rVV10 predicts that neutral Li at an interstitial site in AuInTe₂ (gold indium telluride) (space group Pbcn) (32-atom cell, from the pure elements) (remark: doubtful) has a formation energy of -0.86 eV.